[MS2] TlAlPSb (space group Pmm2, #25) (remark: doubtful: it includes the strain energy of another functional's geometry): enthalpy of formation = -0.04 eV/atom
[RPA@r2SCAN] V4InGaC2 (space group P-6m2, #187), (1+1) SL: enthalpy of formation = -0.48 eV/atom
[r²SCAN] NaTmSe2 (space group R-3m, #166): enthalpy of formation = -1.88 eV/atom
[r²SCAN] TiNi4 (space group R-3m, #166): enthalpy of formation = 0.04 eV/atom
[HSE06] LaCuAuGe2 (space group I-4m2, #119): enthalpy of formation = -0.65 eV/atom
[GGA-PBEsol] BeCu2SiSe2S2 (space group Pm, #6), (2+2) SL: enthalpy of formation = -0.46 eV/atom
[r²SCAN] Ba2CaMgPb2 (space group P21/c, #14), (2+2) SL: enthalpy of formation = -0.69 eV/atom
[LDA] Sc4Cu2ZnAl (space group R-3m, #166) (remark: doubtful: it includes the strain energy of another functional's geometry): enthalpy of formation = -0.31 eV/atom
[OFR2] Ag2SnP2 (space group P-3m1, #164) (remark: doubtful: it includes the strain energy of another functional's geometry): enthalpy of formation = 0.12 eV/atom
[r²SCAN] Ba2Cu2BiAs (space group P-3m1), 2 + 2 superlattice: enthalpy of formation = -0.76 eV/atom
[BEEF-vdW] HgRu2P (space group Cmcm, #63) (remark: doubtful: it includes the strain energy of another functional's geometry): enthalpy of formation = -0.09 eV/atom
[MS2] SrCaAg2AsP (space group P3m1, #156), (1+1) SL (remark: doubtful: it includes the strain energy of another functional's geometry): enthalpy of formation = -0.75 eV/atom